Simulation summary

B$_2$AsP (#122) by r2SCAN+rVV10 → κ$_{ph}$,a (300 K, r2SCAN BTE) 268.94 W/m-K, phonon thermal conductivity along b at 300 K from r²SCAN Boltzmann transport calculations 268.94 W/m-K, phonon thermal conductivity along the c axis at 300 K from r2SCAN Boltzmann transport calculations 268.31 W/m-K, mean free path above which phonons carry half of the heat at 300 K (Boltzmann transport, r²SCAN) 745.8 nm, isotopically pure average lattice thermal conductivity at 300 K (r2SCAN, BTE) 280.62 W/m-K, fractional four-phonon contribution to the inverse lifetime of heat-carrying phonons at 300 K from Boltzmann transport theory at the r2SCAN level 3.5 %
zinc manganese gallium selenide ZnMnGa$_4$Se$_8$ (#81) by r2SCAN+rVV10 (remark: without scattering by spins) → κ$_{ph}$,a (300 K, r2SCAN BTE) 5.99 W/m-K, phonon thermal conductivity along b at 300 K from r²SCAN Boltzmann transport calculations 5.99 W/m-K, phonon thermal conductivity along the c axis at 300 K from r2SCAN Boltzmann transport calculations 7.72 W/m-K, isotopically pure average lattice thermal conductivity at 300 K (r2SCAN, BTE) 6.72 W/m-K, max. principal κ$_L$ (300 K, BTE, r2SCAN) 7.72 W/m-K